| Compound | Symmetry | Theory | Result | experiment |
|---|---|---|---|---|
| La2NiTiO6 | P2_1/c, no. 14 | r²SCAN+U | density 6.55 g/cm^3; signed distance to the hull of all other phases (positive above) -28 meV atom⁻¹ | - |
| WAl4 | Cmmm, no. 65 | r2SCAN meta-GGA | density 5.46 g/cm^3; signed distance to the hull of all other phases (positive above) 435 meV atom⁻¹; cohesion energy 4.22 eV per atom; density of states at the Fermi energy 0.67 per eV per atom | WAl4 (Cm): density 6.04 g/cm³ (X-ray) |
| BaSeF | Cmce | r2SCAN meta-GGA | density 5.08 g/cm^3; signed distance to the hull of all other phases (positive above) 17 meV atom⁻¹; cohesion energy 4.71 eV per atom | - |
| CrB-type TaB | - | r2SCAN meta-GGA | density 14.19 g/cm^3; signed distance to the hull of all other phases (positive above) -69 meV atom⁻¹; cohesion energy 7.91 eV per atom; density of states at the Fermi energy 0.20 per eV per atom | density 14.2 g/cm³ (orthorhombic, 298 K) |
| HfNb5C5 | C2/m, no. 12 | r2SCAN meta-GGA | density 8.60 g/cm^3; signed distance to the hull of all other phases (positive above) 32 meV atom⁻¹; cohesion energy 7.69 eV per atom; density of states at the Fermi energy 0.32 per eV per atom | - |
| TaRu7 | P-6m2, no. 187 | r2SCAN meta-GGA | density 13.16 g/cm^3; signed distance to the hull of all other phases (positive above) 39 meV atom⁻¹; cohesion energy 6.60 eV per atom; density of states at the Fermi energy 1.02 per eV per atom | - |
| NbNi4Ag | F-43m, no. 216 | r2SCAN meta-GGA | density 9.67 g/cm^3; signed distance to the hull of all other phases (positive above) 71 meV atom⁻¹; density of states at the Fermi energy 0.54 per eV per atom | - |
| WMoSi4 | P4/mmm, no. 123 | r2SCAN meta-GGA | density 8.11 g/cm^3; signed distance to the hull of all other phases (positive above) 0 meV atom⁻¹; cohesion energy 5.77 eV per atom; density of states at the Fermi energy 0.07 per eV per atom | - |